DFT results

Within HSE06, GaN3 [I4/mcm] is found to have a computed direct band gap of 1.99 eV, a computed band gap in the presence of spin-orbit coupling of 1.29 eV, a crystallographic density Dx of 3.03 g/cm³ and an energy above the convex hull of competing phases of 935 meV per atom.